DFT results

formula; space group; system; method; E_vac − E_F [eV]
ZrSiS; P4/nmm; (001) surface; GGA-PBEsol; 4.7
(0001) hexagonal HfTiPbN surface; P-6m2; -; r²SCAN; 4.7
(0001) rhombohedral ordered W0.875Mo0.125 surface; R-3m; -; r²SCAN; 4.1
(1 0 0) monoclinic Bi3Sb2Te2 surface; C2/m; -; r²SCAN+rVV10; 4.1